- Pb3SnSe2Te2 [R3m], neutral Te vacancy (next to 6 Pb), 32-atom cell, from the pure elements: PET-MAD-S 1.6 (machine-learned potential) formation energy 2.23 eV
- SnGeSi2O8 [Pm]: SevenNet-l3i5 (machine-learned potential) shear modulus (Hill average) 138.3 GPa, Young's modulus (Hill average) 346.7 GPa, Poisson's ratio (Hill average) 0.253